First-principles data

Compound  Symmetry  Method  Energy of formation [eV/atom]
TiBiO₃ (titanium bismuth oxide)  Pm3̄m  PBEsol  -2.10
V6AlSn  P3  PBEsol  -0.13
intermetallic Ni₃Fe  Pmmm  HSE06  -0.16
LiCdI₃ (lithium cadmium iodide)  C2/m  optB88-vdW  -1.18